DFT results

[SOGGA] La6Co2Ni in P-31m: volume per atom = 28.5 Å³ per atom
[LDA] ScBiTe in P4/nmm (remark: without LO-TO splitting): highest Γ-point phonon frequency = 212 cm-1
[r2SCAN] Hf4ZrRh in P4/mmm, +1% strain along [001], no Poisson relaxation: density of states N(E) averaged over approximately E_F ± 0.2 eV = 0.926 states/eV per atom, energy difference ΔE with respect to the unstrained lattice = 0.729 meV/atom, σ (uniaxial, tension positive) = 1.441 GPa
[r2SCAN] LiIn2GaI4 in P2/m: volume per atom = 36.7 Å³ per atom
[r2SCAN+D3(BJ)] Hg3GeO4 in P1, (100) plane strained biaxially by +1.5%: volume per atom = 17.6 Å³ per atom
[r2SCAN] ScAuAl in P-62m: E_form = -0.84 eV/atom
[r2SCAN] orthorhombic barium metasilicate, (100) plane strained biaxially by -3.6%: calculated E_g (direct) = 5.661 eV
[PBEsol] In4Al2N3As3 in P3m1, at 3 GPa: density of states N(E) averaged over approximately E_F ± 0.4 eV = 0.137 states/eV per atom